Computed values

ordered Na$_{0.5}$Li$_{0.5}$SnS$_2$ (space group No. 42)
functional: r2SCAN meta-GGA
interband contribution to ε$_2$ at 0.5 eV: 11
interband contribution to ε$_2$ at 0.75 eV: 2.1
interband contribution to ε$_2$ at 1 eV: 0.80
interband contribution to ε$_2$ at 1.25 eV: 0.48
interband contribution to ε$_2$ at 1.5 eV: 1.0
interband contribution to ε$_2$ at 2 eV: 1.6

K3Mn2O8 (space group R-3m)
functional: r2SCAN+U
interband contribution to ε$_2$ at 0.5 eV: 1.2
interband contribution to ε$_2$ at 0.75 eV: 0.16
interband contribution to ε$_2$ at 1 eV: 0.00
interband contribution to ε$_2$ at 1.25 eV: 0.00
interband contribution to ε$_2$ at 1.5 eV: 0.00
interband contribution to ε$_2$ at 2 eV: 0.40

Al$_6$Ir$_5$ (space group No. 71)
functional: r2SCAN meta-GGA
interband contribution to ε$_2$ at 0.5 eV: 44
interband contribution to ε$_2$ at 0.75 eV: 42
interband contribution to ε$_2$ at 1 eV: 21
interband contribution to ε$_2$ at 1.25 eV: 14
interband contribution to ε$_2$ at 1.5 eV: 15
interband contribution to ε$_2$ at 2 eV: 21

AuLi$_2$Sn$_2$ (space group No. 141)
functional: r2SCAN meta-GGA
interband contribution to ε$_2$ at 0.5 eV: 79
interband contribution to ε$_2$ at 0.75 eV: 26
interband contribution to ε$_2$ at 1 eV: 19
interband contribution to ε$_2$ at 1.25 eV: 12
interband contribution to ε$_2$ at 1.5 eV: 9.1
interband contribution to ε$_2$ at 2 eV: 7.0

Hf3Mn2Zn (space group P4/mmm)
functional: r2SCAN meta-GGA
interband contribution to ε$_2$ at 3 eV: 13
interband contribution to ε$_2$ at 5 eV: 10

Ag$_4$Mg (space group No. 71)
functional: r2SCAN meta-GGA
interband contribution to ε$_2$ at 0.5 eV: 77
interband contribution to ε$_2$ at 0.75 eV: 32
interband contribution to ε$_2$ at 1 eV: 12
interband contribution to ε$_2$ at 1.25 eV: 7.0
interband contribution to ε$_2$ at 1.5 eV: 4.4
interband contribution to ε$_2$ at 2 eV: 2.9

Y3InN (space group P63/mmc)
functional: r2SCAN meta-GGA
interband contribution to ε$_2$ at 3 eV: 9.2
interband contribution to ε$_2$ at 5 eV: 6.7

Sr2Eu(AsO4)2 (space group R-3m)
functional: r2SCAN meta-GGA
interband contribution to ε$_2$ at 0.5 eV: 0.03
interband contribution to ε$_2$ at 0.75 eV: 0.02
interband contribution to ε$_2$ at 1 eV: 0.02
interband contribution to ε$_2$ at 1.25 eV: 0.04
interband contribution to ε$_2$ at 1.5 eV: 0.17
interband contribution to ε$_2$ at 2 eV: 0.27

AlAu$_2$Nb$_2$ (space group No. 65)
functional: r2SCAN meta-GGA
interband contribution to ε$_2$ at 0.5 eV: 61
interband contribution to ε$_2$ at 0.75 eV: 40
interband contribution to ε$_2$ at 1 eV: 30
interband contribution to ε$_2$ at 1.25 eV: 25
interband contribution to ε$_2$ at 1.5 eV: 23
interband contribution to ε$_2$ at 2 eV: 21

PTeTi (space group No. 71)
functional: r2SCAN meta-GGA
interband contribution to ε$_2$ at 0.5 eV: 24
interband contribution to ε$_2$ at 0.75 eV: 17
interband contribution to ε$_2$ at 1 eV: 25
interband contribution to ε$_2$ at 1.25 eV: 24
interband contribution to ε$_2$ at 1.5 eV: 19
interband contribution to ε$_2$ at 2 eV: 16

C$_2$CrGa$_2$Mo$_3$ (space group No. 156)
functional: r2SCAN meta-GGA
interband contribution to ε$_2$ at 3 eV: 18
interband contribution to ε$_2$ at 5 eV: 11

GaRh$_2$Sr$_2$ (space group No. 71)
functional: r2SCAN meta-GGA
interband contribution to ε$_2$ at 0.5 eV: 37
interband contribution to ε$_2$ at 0.75 eV: 23
interband contribution to ε$_2$ at 1 eV: 19
interband contribution to ε$_2$ at 1.25 eV: 12
interband contribution to ε$_2$ at 1.5 eV: 10
interband contribution to ε$_2$ at 2 eV: 13

Ti3AlN (space group Cmcm)
functional: r2SCAN meta-GGA
interband contribution to ε$_2$ at 3 eV: 14
interband contribution to ε$_2$ at 5 eV: 9.0

BiCCe$_3$ (space group No. 221)
functional: r2SCAN meta-GGA
interband contribution to ε$_2$ at 3 eV: 12
interband contribution to ε$_2$ at 5 eV: 9.7

CaCr4C4 (space group I4/m)
functional: r2SCAN meta-GGA
interband contribution to ε$_2$ at 3 eV: 12
interband contribution to ε$_2$ at 5 eV: 10

Hf$_{10}$Si$_7$ (space group No. 162)
functional: r2SCAN meta-GGA
interband contribution to ε$_2$ at 3 eV: 14
interband contribution to ε$_2$ at 5 eV: 11